{"compound": "a-SiO₂ with a surface OH coverage of 4.1 per nm²", "system": "reaction O-H* + SiHCl3 → O-SiHCl2* + HCl, 1.45 nm² supercell", "method": "r²SCAN+rVV10", "remark": "one patch of a glass that a learned potential made; the reference surface relaxed to a lower form; the slab has a lower form", "dTS(H–Cl) of the bond formed in the reaction [Å]": 2.19, "dTS(Si–O) of the bond formed in the reaction [Å]": 1.76, "dTS(O–H) of the bond cleaved in the reaction [Å]": 1.02, "dTS(Si–Cl) of the bond cleaved in the reaction [Å]": 2.87, "lower bound on the imaginary frequency of the transition state [cm⁻¹]": 71, "ZPE(TS) − ZPE(separated reactants) [eV]": 0.00}
{"compound": "hydroxylated monoclinic HfO2(-111), with 2.3 terminal OH and 2.3 bridging OH per nm²", "system": "reaction O-H* + MoO2Cl2 → O-MoO2Cl* + HCl, 1.31 nm² cell", "method": "r²SCAN+rVV10", "dTS(H–Cl) of the bond formed in the reaction [Å]": 1.83, "dTS(Mo–O) of the bond formed in the reaction [Å]": 1.93, "dTS(O–H) of the bond cleaved in the reaction [Å]": 1.05, "dTS(Mo–Cl) of the bond cleaved in the reaction [Å]": 3.31, "lower bound on the imaginary frequency of the transition state [cm⁻¹]": 46}
{"compound": "Si(111), with one H on each top Si atom", "system": "reaction Si-H* + SiCl4 → Si-SiCl3* + HCl (ligand exchange on a hydrogen-ended surface), 1.15 nm² cell", "method": "r²SCAN+rVV10", "TS bond length of the new H-Cl bond [Å]": 1.78, "Si-Si distance at the transition state (a bond that the reaction forms) [Å]": 2.89, "TS bond length of the scissile Si-H bond [Å]": 1.82, "TS bond length of the scissile Si-Cl bond [Å]": 2.78, "lower bound on the imaginary frequency of the transition state [cm⁻¹]": 754}
{"compound": "Si0.5Ge0.5(100)-(2×1), with one H on each dimer atom", "system": "reaction Si-H* + BCl3 → Si-BCl2* + HCl (ligand exchange on a hydrogen-ended surface), 1.22 nm² cell", "method": "r²SCAN+rVV10", "remark": "one random arrangement of the alloy", "transition-state interatomic distance of the H–Cl bond made in the reaction [Å]": 1.57, "transition-state interatomic distance of the B–Si bond made in the reaction [Å]": 2.15, "TS bond length of the Si–H bond that is cleaved [Å]": 1.90, "TS bond length of the B–Cl bond that is cleaved [Å]": 2.33, "lower bound on the imaginary frequency of the transition state [cm⁻¹]": 671}
{"compound": "H-terminated Ge(100)-(2×1) with one H per dimer atom", "system": "reaction Ge-H* + SiCl4 → Ge-SiCl3* + HCl (ligand exchange on a hydrogen-ended surface), 1.28 nm² surface cell", "method": "r²SCAN+rVV10", "transition-state interatomic distance of the H–Cl bond made in the reaction [Å]": 1.92, "transition-state interatomic distance of the Si–Ge bond made in the reaction [Å]": 2.85, "TS bond length of the Ge–H bond that is cleaved [Å]": 1.92, "TS bond length of the Si–Cl bond that is cleaved [Å]": 3.06, "lower bound on the imaginary frequency of the transition state [cm⁻¹]": 550}
{"compound": "amorphous WO₃, OH coverage 4.1 nm⁻² (native WOx model)", "system": "reaction O-H* + HfCl4 → O-HfCl3* + HCl, 1.46 nm² supercell", "method": "r²SCAN+rVV10", "remark": "one patch of a glass that a learned potential made", "dTS(H–Cl) of the bond formed in the reaction [Å]": 1.41, "dTS(Hf–O) of the bond formed in the reaction [Å]": 2.14, "dTS(O–H) of the bond cleaved in the reaction [Å]": 1.43, "dTS(Hf–Cl) of the bond cleaved in the reaction [Å]": 2.73, "lower bound on the imaginary frequency of the transition state [cm⁻¹]": 273, "ZPE(TS) − ZPE(separated reactants) [eV]": -0.11}